Simulation summary

Si atom at the [1-210]-axis symmetric tilt grain boundary on the (20-21) plane of hcp Ru, 1 solute atom per 0.72 nm² | RPBE (remark: the same calculation in r2SCAN missed its lab check) | solute segregation energy to the lowest-energy site from a substitutional site in bulk Ru (negative if bound): -0.64 eV
AsF⁺ formation from gas-phase AsHF (e⁻ + AsHF → AsF⁺ + H + 2e⁻) | B2GP-PLYP-D3(BJ)//ωB97X-D3(BJ) (remark: not checked against measurements) | thermochemical threshold at 0 K: 11.99 eV